Crystal	Symmetry	Method	Result
monoclinic NbZr₂Ca₃N₆	C2/m	r²SCAN	Nb quadrupolar coupling magnitude 2.29 MHz; highest nuclear quadrupole resonance frequency of niobium 0.370 MHz
monoclinic BiRuAs	P2₁/c	r²SCAN	Bi quadrupolar coupling magnitude 605 MHz; highest nuclear quadrupole resonance frequency of bismuth 98.7 MHz; principal EFG component V_zz at the As site -14.5 ×10²¹ V/m²; arsenic electric field gradient (EFG) asymmetry parameter 0.88; As quadrupolar coupling magnitude 109 MHz; highest nuclear quadrupole resonance frequency of arsenic 61.2 MHz
MgNiF6	R-3m	r2SCAN+U+rVV10	Ni quadrupolar coupling magnitude 8.48 MHz; highest nuclear quadrupole resonance frequency of nickel 4.24 MHz; principal EFG component V_zz at the F site 20.8 ×10²¹ V/m²; fluorine electric field gradient (EFG) asymmetry parameter 0.32
tetragonal In₃I₂Cl	I4/mmm	r2SCAN+rVV10	Cl quadrupolar coupling magnitude 0.130 MHz; highest nuclear quadrupole resonance frequency of chlorine 0.065 MHz
cubic Nb₃UK₄O₁₂	Im3̄m	r2SCAN+U	Nb quadrupolar coupling magnitude 61.3 MHz; highest nuclear quadrupole resonance frequency of niobium 10.2 MHz
RbTlVI6	P312	r2SCAN+U+rVV10	I quadrupolar coupling magnitude 565 MHz; highest nuclear quadrupole resonance frequency of iodine 151 MHz
rhombohedral Zr₂AsTe₂	R3̄m	r2SCAN+rVV10	As quadrupolar coupling magnitude 10.7 MHz; highest nuclear quadrupole resonance frequency of arsenic 5.35 MHz; principal EFG component V_zz at the Te site -3.13 ×10²¹ V/m²; tellurium electric field gradient (EFG) asymmetry parameter 0.00
orthorhombic V₂Cu₂O₇	Fdd2	r²SCAN	V quadrupolar coupling magnitude 5.26 MHz; highest nuclear quadrupole resonance frequency of vanadium 1.09 MHz
trigonal NpGaSrO₆	P3̄1c	r²SCAN	O quadrupolar coupling magnitude 1.80 MHz; highest nuclear quadrupole resonance frequency of oxygen 0.486 MHz
LaPt2InSi	P4/nmm	r²SCAN	In quadrupolar coupling magnitude 100 MHz; highest nuclear quadrupole resonance frequency of indium 16.7 MHz; principal EFG component V_zz at the Si site -1.43 ×10²¹ V/m²; silicon electric field gradient (EFG) asymmetry parameter 0.00
orthorhombic HfSrO₃	Pnma	r²SCAN	Hf quadrupolar coupling magnitude 205 MHz; highest nuclear quadrupole resonance frequency of hafnium 43.1 MHz
rhombohedral PuMn₂Ba₂N₆	R3̄m	r²SCAN	Mn quadrupolar coupling magnitude 51.8 MHz; highest nuclear quadrupole resonance frequency of manganese 15.5 MHz; principal EFG component V_zz at the N site 3.20 ×10²¹ V/m²; nitrogen electric field gradient (EFG) asymmetry parameter 0.44; N quadrupolar coupling magnitude 1.58 MHz; highest nuclear quadrupole resonance frequency of nitrogen 1.36 MHz
monoclinic AcNaRb₂Cl₆	P2₁/c	r2SCAN+rVV10	Na quadrupolar coupling magnitude 0.377 MHz; highest nuclear quadrupole resonance frequency of sodium 0.209 MHz; principal EFG component V_zz at the Ac site -2.44 ×10²¹ V/m²; actinium electric field gradient (EFG) asymmetry parameter 0.57
triclinic C₃H₁₁NO₇P₂Zn	P1̄	r2SCAN+rVV10	Zn quadrupolar coupling magnitude 8.57 MHz; highest nuclear quadrupole resonance frequency of zinc 2.28 MHz
triclinic C₁₃H₁₆N₄OS	P1̄	r2SCAN+rVV10	S quadrupolar coupling magnitude 37.7 MHz; highest nuclear quadrupole resonance frequency of sulfur 19.3 MHz
trigonal Al₂Zn₂Au₄Ba₃	P3̄m1	r²SCAN	Al quadrupolar coupling magnitude 1.24 MHz; highest nuclear quadrupole resonance frequency of aluminum 0.372 MHz